Task: estimate the HISS result for the (101) surface of YScAs (P4/nmm) (3.6 Å film) (remark: doubtful: it includes the strain energy of another functional's geometry).
Answer: surface energy 1.14 J/m²

Task: estimate the PET-MAD-S 1.6 (machine-learned potential) result for the (001) surface of Zr2Si (I4/mmm) (7.6 Å film).
Answer: surface energy 1.84 J/m²

Task: estimate the HSE06 result for the (100) orthorhombic MoIr₂ surface (Pnma, no. 62) (9.5 Å thick film) (remark: doubtful: it includes the strain energy of another functional's geometry).
Answer: surface energy 3.39 J/m²

Q: What does r2SCAN-L give for the (112̄0) hexagonal TaSnSe₂ surface (P6̄m2, no. 187) (8.5 Å thick film) (remark: doubtful: it includes the strain energy of another functional's geometry)?
A: The surface energy is 0.78 J/m².

Task: estimate the PBEsol result for the (100) tetragonal CsMgBi surface (P4/nmm, no. 129) (7.5 Å thick film).
Answer: surface energy 0.38 J/m²

Task: estimate the PBEsol result for the (110) tetragonal CoCu₂Al₂ surface (I4mm, no. 107) (4.2 Å thick film).
Answer: surface energy 1.56 J/m²

Task: estimate the PET-MAD-S 1.6 (machine-learned potential) result for the (010) orthorhombic RbTlAu₂I₄ surface (I222, no. 23) (12.8 Å thick film).
Answer: surface energy 0.11 J/m²

Q: What does r2SCAN+rVV10 give for the (100) orthorhombic Zn₂CdTe₃ surface (Cmc2₁, no. 36) (6.6 Å thick film)?
A: The surface energy is 0.38 J/m².

Task: estimate the MACE-MPA-0 (machine-learned potential) result for the (101) tetragonal Ti₂Co₂Pd surface (P4/mbm, no. 127) (7.9 Å thick film).
Answer: surface energy 2.16 J/m²

Q: What does SCAN+rVV10 give for the (110) surface of CsK2Sb (Fm-3m) (12.1 Å film) (remark: doubtful: it includes the strain energy of another functional's geometry)?
A: The surface energy is 0.35 J/m².

Task: estimate the HISS result for the (110) orthorhombic PbSn₂S₂Se surface (Cmc2₁, no. 36) (17.0 Å thick film) (remark: doubtful: it includes the strain energy of another functional's geometry).
Answer: surface energy -0.02 J/m²

Task: estimate the PBEsol result for the (112̄0) trigonal Cs₂FeF₆ surface (P3̄m1, no. 164) (12.2 Å thick film).
Answer: surface energy 0.19 J/m²

Q: What does PET-OMAD-S (machine-learned potential) give for the (112̄0) trigonal CaScCu₂Ga₂ surface (P3̄m1, no. 164) (8.6 Å thick film)?
A: The surface energy is 1.35 J/m².

Q: What does r2SCAN give for the (112̄0) rhombohedral Ca₄MgTe₅ surface (R3̄m, no. 166) (4.4 Å thick film)?
A: The surface energy is 0.51 J/m².

Task: estimate the HSE06 result for the (110) tetragonal La₅YAg₄ surface (P4/mmm, no. 123) (10.6 Å thick film) (remark: doubtful: it includes the strain energy of another functional's geometry).
Answer: surface energy 0.80 J/m²

Q: What does r2SCAN give for the (110) cubic PtCu₂Al surface (F4̄3m, no. 216) (8.4 Å thick film)?
A: The surface energy is 1.53 J/m².